| Formula | System | Theory | Remark | Result |
|---|---|---|---|---|
| (110) surface of tungsten with a 2×1 superstructure of oxygen in threefold hollows at half-monolayer coverage | O atom (in OH; bonded to H, and to 3 W of the surface) of the adsorbed product of the step H2O → OH* + H* (H2O dissociates at a bond to H), coverage 0.88 × 10¹⁴ cm⁻² | RPBE ΔSCF on r2SCAN+rVV10 geometries | its lab check passed, but had no case like this; the product may have lower forms | EB(O 1s) (EF = 0, calibrated to one experimental line) 532.43 eV |
| amorphous Al₂O₃ surface at a coverage of 7.2 OH per nm² | surface O atom (bonded to 2 Al; 4.9 Å below the adsorbate-free surface's top heavy atom) beside reacted ZrCp(NMe2)3 (turned into C11H24N3Zr (with H from the slab, on O)), coverage 0.45 × 10¹⁴ cm⁻² | PBEsol ΔSCF on r2SCAN+rVV10 geometries | its lab check passed, but had no case like this; one small patch, and a learned potential made the glass; the surface is metastable, as it has a lower form; other products may be lower | O 1s core ionization energy (relative to the vacuum level of the surface with no adsorbate, calibrated using one experimental peak) 534.66 eV; O 1s BE shift from the substrate signal -1.38 eV |
| α-cristobalite SiO₂ (101) with silanol number αOH = 4.9 nm⁻² (single silanols) | surface O atom (bonded to Si, and to Fe of the adsorbate; 0.3 Å below the adsorbate-free surface's top heavy atom) beside the adsorbed product of the step O-Fe(C5H5)* + HCOOH → O-Fe(O2CH)* + CpH (earlier: FeCp2 binds at O-H and loses Cp as CpH), coverage 0.61 × 10¹⁴ cm⁻² | PBEsol ΔSCF on r2SCAN+rVV10 geometries | its lab check passed, but had no case like this; the product may have lower forms; less sure, as electrons probably drifted into a level that the hole pulls down | O 1s core ionization energy (relative to the vacuum level of the surface with no adsorbate, calibrated using one experimental peak) 536.58 eV; O 1s BE shift from the substrate signal -1.37 eV |
| β-phase Ga₂O₃ (010) facet with a hydroxyl layer of 5.8 terminally bound and 5.8 bridge-bonded OH per nm² | surface O atom (bonded to H, and to O of the adsorbate; 0.2 Å above the adsorbate-free surface's top heavy atom) beside reacted atomic O (turned into HO2 (with OH from the slab, on Ga)), coverage 0.73 × 10¹⁴ cm⁻² | HSE06 ΔSCF on r2SCAN+rVV10 geometries | its lab check passed, but had no case like this; other products may be lower; less sure, as electrons probably drifted into a level that the hole pulls down | O 1s core ionization energy (relative to the vacuum level of the surface with no adsorbate, calibrated using one experimental peak) 538.91 eV; O 1s BE shift from the substrate signal 3.15 eV |
| amorphous Si₃N₄ (NH₂: 4.3 nm⁻², NH: 4.3 nm⁻²) | O atom (in a molecule with no bond to the surface; bonded to H and C; donating an H bond to O) of intact adsorbed hexafluoroacetylacetone (enol), coverage 0.86 × 10¹⁴ cm⁻² | r2SCAN ΔSCF on r2SCAN+rVV10 geometries | its lab check passed, but had no case like this; one small patch, and a learned potential made the glass; the surface is metastable, as it has a lower form; at best metastable, as a reacted form is lower; less sure, as electrons probably drifted into a level that the hole pulls down; a charge-transfer final state, so the main line may lie higher | O 1s core ionization energy (relative to the vacuum level of the surface with no adsorbate, calibrated using one experimental peak) 538.13 eV |
| La₂O₃(0001) (hexagonal, hydroxylated, 10.0 OH/nm²) | surface O atom (bonded to H and 3 La, and to Zr of the adsorbate; donating an H bond to N; 0.1 Å below the adsorbate-free surface's top heavy atom) beside the adsorbed product of the step O-H* + Zr(NMe2)4 → O-Zr(NMe2)3* + HNMe2, coverage 0.83 × 10¹⁴ cm⁻² | PBEsol ΔSCF on r2SCAN+rVV10 geometries | its lab check passed, but had no case like this; one of several forms of this termination; the surface is metastable, as it has a lower form; the product may have lower forms; a little less sure, as it converged slowly | O 1s core ionization energy (relative to the vacuum level of the surface with no adsorbate, calibrated using one experimental peak) 534.13 eV |
| hydroxylated (-111) face of monoclinic-phase ZrO₂ bearing 4.5 bridging OH groups per square nanometer | surface O atom (bonded to H and 2 Zr, and to Si of the adsorbate; 0.2 Å above the adsorbate-free surface's top heavy atom) beside intact adsorbed trisilylamine, coverage 0.75 × 10¹⁴ cm⁻² | HSE06 ΔSCF on r2SCAN+rVV10 geometries | its lab check passed, but had no case like this | O 1s core ionization energy (relative to the vacuum level of the surface with no adsorbate, calibrated using one experimental peak) 536.78 eV; O 1s BE shift from the substrate signal 2.14 eV |
| bare (101) surface of anatase TiO₂ | O atom (bonded to H and C; donating an H bond to O) of intact adsorbed CF3COOH, coverage 0.86 × 10¹⁴ cm⁻² | HSE06 ΔSCF on r2SCAN+rVV10 geometries | its lab check passed, but had no case like this | O 1s core ionization energy (relative to the vacuum level of the surface with no adsorbate, calibrated using one experimental peak) 539.15 eV; O 1s BE shift from the substrate signal 3.50 eV |
| (OH + H)/Ge(100)-(2×1) (one pair per dimer, all OH on one side of the row) | surface O atom (bonded to H, and to Hf of the adsorbate; donating an H bond to Cl; level with the adsorbate-free surface's top heavy atom) beside reacted HfCl4 (split into Cl3HHfO (with OH from the slab, on O) and Cl (on Ge)), coverage 0.78 × 10¹⁴ cm⁻² | HSE06 ΔSCF on r2SCAN+rVV10 geometries | its lab check passed, but had no case like this; other products may be lower | O 1s core ionization energy (relative to the vacuum level of the surface with no adsorbate, calibrated using one experimental peak) 536.03 eV |
| clean TiN(100) | O atom (in OS; bonded to S, and to Ti of the surface) of reacted SOCl2 (split into OS (on Ti) and 2 × Cl (on Ti)), coverage 0.86 × 10¹⁴ cm⁻² | r2SCAN ΔSCF on r2SCAN+rVV10 geometries | its lab check passed, but had no case like this; other products may be lower | EB(O 1s) (EF = 0, calibrated to one experimental line) 530.54 eV |
| orthorhombic Hf₀.₅Zr₀.₅O₂ capacitor with W(001) electrodes and 6.0 excess oxygen atoms per nm² | O atom (bonded to 3 W at 2.08 to 2.29 Å and 1 Zr at 2.22 Å; 1.4 Å from the defect's centre; 0.3 Å outside the electrode's outer plane that the polarization points towards) at a W vacancy (in the electrode's outer plane that the polarization points towards) in a stack | r2SCAN ΔSCF | atoms' shifts narrowly missed their lab check; one small model of the interface; the stack has a lower, rebuilt form; includes a wider rearrangement of the stack; atoms move off their sites; the oxide's binding energies are probably too high | O 1s core-electron binding energy (CEBE) from the Fermi level, with one-line calibration to experiment 530.37 eV |
| hydroxylated m-HfO₂(-111) surface with terminal OH, bridging OH and H₂O coverages of 2.3, 2.3 and 2.3 nm⁻² | surface O atom (bonded to H and Hf, and to Ru of the adsorbate; accepting an H bond from O; level with the adsorbate-free surface's top heavy atom) beside intact adsorbed RuO4, coverage 0.76 × 10¹⁴ cm⁻² | r2SCAN ΔSCF on r2SCAN+rVV10 geometries | its lab check passed, but had no case like this; a bond of the surface opens | O 1s core ionization energy (relative to the vacuum level of the surface with no adsorbate, calibrated using one experimental peak) 536.45 eV; O 1s BE shift from the substrate signal 1.71 eV; O 1s BE shift from the substrate line (initial-state part only) 0.90 eV; relaxation contribution to the O 1s chemical shift with respect to the substrate peak 0.81 eV |
| (111) facet of In₂O₃ in the bixbyite structure, hydroxylated to 3.4 bridging OH per nm² | O atom (in HOZn; bonded to H and Zn; accepting an H bond from O) of the adsorbed product of the step O-ZnEt* + H2O → O-Zn(OH)* + C2H6 (earlier: ZnEt2 binds at O-H and loses Et as C2H6), coverage 0.56 × 10¹⁴ cm⁻² | PBEsol ΔSCF on r2SCAN+rVV10 geometries | its lab check passed, but had no case like this; the product may have lower forms | O 1s core ionization energy (relative to the vacuum level of the surface with no adsorbate, calibrated using one experimental peak) 536.26 eV; O 1s BE shift from the substrate signal 2.20 eV |
| (NH₂ + H)/Si(100)-(2×1) (one pair per dimer, all NH₂ on one side of the row) | O atom (bonded to 2 Si of the surface) of reacted N2O (split into N2 (with no bond to the surface) and O (on Si)), coverage 0.85 × 10¹⁴ cm⁻² | r2SCAN ΔSCF on r2SCAN+rVV10 geometries | other products may be lower | O 1s core ionization energy (relative to the vacuum level of the surface with no adsorbate, calibrated using one experimental peak) 535.39 eV |
| fluorinated wurtzite ZnO(10-10), with 11.9 F per nm² | O atom (bonded to C, and to Zn of the surface; accepting an H bond from O) of intact adsorbed hexafluoroacetylacetone (enol), coverage 0.75 per nm² | PBEsol ΔSCF on r2SCAN+rVV10 geometries | its lab check passed, but had no case like this; the surface is metastable, as it has a lower form; at best metastable, as a reacted form is lower; a bond of the surface opens; less sure, as electrons probably drifted into a level that the hole pulls down | O 1s core ionization energy (relative to the vacuum level of the surface with no adsorbate, calibrated using one experimental peak) 539.30 eV; O 1s BE shift from the substrate signal 2.11 eV |
| bare AlN(10-10) | O atom (bonded to C, and to Al of the surface; O-C 1.30 Å, O-surface Al 1.90 Å) of intact adsorbed CoCp(CO)2, coverage 1.08 per nm² | HSE06 ΔSCF on r2SCAN+rVV10 geometries | its lab check passed, but had no case like this | O 1s core ionization energy (relative to the vacuum level of the surface with no adsorbate, calibrated using one experimental peak) 537.04 eV |
| pristine Cu(111) | O atom (bonded to C and Si, and to Cu of the surface; one of 2 alike) of intact adsorbed Si(OMe)4, coverage 1.14 × 10¹⁴ cm⁻² | RPBE ΔSCF on r2SCAN+rVV10 geometries | its lab check passed, but had no case like this | EB(O 1s) (EF = 0, calibrated to one experimental line) 532.91 eV |
| clean C54 TiSi₂(001) surface | O atom (bonded to S, and to Ti of the surface) of intact adsorbed SO2, coverage 0.64 × 10¹⁴ cm⁻² | RPBE ΔSCF on r2SCAN+rVV10 geometries | its lab check passed, but had no case like this; the thin slab distorts; the surface is metastable, as it has a lower form; at best metastable, as a reacted form is lower | EB(O 1s) (EF = 0, calibrated to one experimental line) 531.48 eV |
| amorphous InGaZnO4 with 6.9 OH per nm² | surface O atom (bonded to Ga, Zn and In, and to Hf of the adsorbate; 1.9 Å below the adsorbate-free surface's top heavy atom) beside the adsorbed product of the step O-HfCl3* + H2O → O-HfCl2(OH)* + HCl (earlier: HfCl4 binds at O-H and loses Cl as HCl), coverage 0.86 per nm² | HSE06 ΔSCF on r2SCAN+rVV10 geometries | its lab check passed, but had no case like this; one small patch, and a learned potential made the glass; the surface is metastable, as it has a lower form; the product may have lower forms | O 1s core ionization energy (relative to the vacuum level of the surface with no adsorbate, calibrated using one experimental peak) 534.85 eV; O 1s BE shift from the substrate signal 0.32 eV |
| bare Rh(111) | O atom (in C3NiO3; bonded to C; O-C 1.17 Å; one of 2 alike) of the adsorbed product of the step Ni(CO)4 → Ni(CO)3* + CO*, coverage 1.01 per nm² | PBEsol ΔSCF on r2SCAN+rVV10 geometries | its lab check passed, but had no case like this; the product may have lower forms | EB(O 1s) (EF = 0, calibrated to one experimental line) 531.28 eV |
| (111) facet of Y₂O₃ in the bixbyite structure, hydroxylated to 3.1 bridging OH per nm² | O atom (in CHO2; bonded to C, and to 2 Y of the surface) of reacted HCOOH (split into CHO2 (on Y) and H (on O)), coverage 0.52 × 10¹⁴ cm⁻² | PBEsol ΔSCF on r2SCAN+rVV10 geometries | its lab check passed, but had no case like this; other products may be lower | O 1s core ionization energy (relative to the vacuum level of the surface with no adsorbate, calibrated using one experimental peak) 536.14 eV; O 1s BE shift from the substrate signal 2.99 eV |
| amorphous Ta₂O₅ surface at a coverage of 4.7 OH per nm² | surface O atom (bonded to Ta, and to Ta of the adsorbate; 1.0 Å below the adsorbate-free surface's top heavy atom) beside the adsorbed product of the step O-H* + TaCl5 → O-TaCl4* + HCl, coverage 0.79 × 10¹⁴ cm⁻² | HSE06 ΔSCF on r2SCAN+rVV10 geometries | its lab check passed, but had no case like this; one small patch, and a learned potential made the glass; the surface is metastable, as it has a lower form; the product may have lower forms | O 1s core ionization energy (relative to the vacuum level of the surface with no adsorbate, calibrated using one experimental peak) 535.98 eV; O 1s BE shift from the substrate signal 0.67 eV |